DFT results

[r2SCAN] Mo_Si at the (211) twin boundary in C11b MoSi2, occupying an Si lattice site 0.7 Å away from the interface plane, one antisite in 0.85 nm² (remark: not checked against measurements): segregation energy relative to a substitutional site in bulk MoSi2 (negative = favorable segregation) = -2.00 eV
[r2SCAN] Cl substituting for Si at the coincidence interface of tetragonal MoSi2(110) with N-terminated TiN(111), substituting on the most open Si site, one solute atom per 0.71 nm², matched at 4:9 surface cells, rotated by 0.1°, TiN strained by 0.9% and 0.6% (remark: not checked against measurements; an idealized interface, with no sites tried inside the TiN): segregation energy relative to a substitutional site in bulk MoSi2 (negative = favorable segregation) = -3.13 eV
[RPBE] S substituting for Si at the coincidence interface of tetragonal MoSi2(110) with Si-terminated 3C-SiC(111), 0.71 nm² of interface per solute atom, surface cell ratio 4:9, relative rotation 0.1°, residual SiC strain -2% / -2.3% (remark: not checked against measurements; an idealized interface, with no sites tried inside the SiC): solute binding energy at the most stable site relative to a substitutional site in bulk MoSi2, negative if bound = -1.94 eV